DFT results

Task: estimate the r2SCAN+rVV10 shifted to the HSE06 gap result for ordered TlBr0.4Cl0.6 (C2/m, No. 12).
Answer: n(0) 2.16, ion-clamped dielectric constant 4.65, refractive index at a wavelength of 589 nm 2.27, long-wavelength birefringence 0.032, birefringence at a wavelength of 589 nm 0.042 and Vd 13

Task: estimate the r2SCAN shifted to the HSE06 gap result for Ga5AgS8 (P-42m, No. 111).
Answer: n(0) 2.36, ion-clamped dielectric constant 5.56, refractive index at a wavelength of 589 nm 2.48, long-wavelength birefringence 0.048, birefringence at a wavelength of 589 nm 0.056 and absorption threshold for vertical transitions at α = 1 μm⁻¹ 2.67 eV

Q: What does r2SCAN+U shifted to the HSE06 gap give for NiMgCl4 (Imma, No. 74)?
A: The n(0) is 1.78, the ion-clamped dielectric constant is 3.18, the refractive index at a wavelength of 589 nm is 1.81, the long-wavelength birefringence is 0.022, the birefringence at a wavelength of 589 nm is 0.025 and the Vd is 38.

Task: estimate the r2SCAN shifted to the HSE06 gap result for ZnLiPS4 (I-4, No. 82).
Answer: n(0) 2.16, ion-clamped dielectric constant 4.68, refractive index at a wavelength of 589 nm 2.24, long-wavelength birefringence 0.064, birefringence at a wavelength of 589 nm 0.066 and Vd 22

Task: estimate the r2SCAN shifted to the HSE06 gap result for Np2BiRb3O9 (P-3m1, No. 164).
Answer: n(0) 2.34, ion-clamped dielectric constant 5.45, refractive index at a wavelength of 589 nm 2.52, long-wavelength birefringence 0.010, birefringence at a wavelength of 589 nm 0.015 and Vd 7.9

Q: What does r2SCAN shifted to the HSE06 gap give for CaLa2ThN4 (I4/mmm)?
A: The n(0) is 2.69, the ion-clamped dielectric constant is 7.23, the refractive index at a wavelength of 589 nm is 3.10, the long-wavelength birefringence is 0.028, the birefringence at a wavelength of 589 nm is 0.054 and the absorption threshold for vertical transitions at α = 1 μm⁻¹ is 1.72 eV.

Task: estimate the r2SCAN shifted to the HSE06 gap result for Cu3AuS2 (R-3m).
Answer: n(0) 2.53, ion-clamped dielectric constant 6.38, refractive index at a wavelength of 589 nm 2.75, long-wavelength birefringence 0.113, birefringence at a wavelength of 589 nm 0.131 and absorption threshold for vertical transitions at α = 1 μm⁻¹ 2.67 eV

Task: estimate the r2SCAN+U shifted to the HSE06 gap result for UGeO4 (I41/a).
Answer: n(0) 2.03, ion-clamped dielectric constant 4.11, refractive index at a wavelength of 589 nm 2.08, long-wavelength birefringence 0.034, birefringence at a wavelength of 589 nm 0.054 and Vd 25